Calculations on Zr₂TaVN₄ (P3m1) with TPSS yield a mean atomic volume of 11 Å³/atom.
With DFT (PBEsol), we obtain for MgBeSn2As4 (I-4) an incompressibility of 58 GPa.
Calculations on Hf₆Al₃C₂N (C2/m) with rev-vdW-DF2 (remark: doubtful: it includes the strain energy of another functional's geometry) yield a formation enthalpy of -0.9 eV/atom.
With DFT (PBEsol), we obtain for AlNi2Cu3 (P6/mmm) (remark: without LO-TO splitting) a highest phonon wavenumber at q = 0 (without LO–TO splitting) of 416 cm^-1.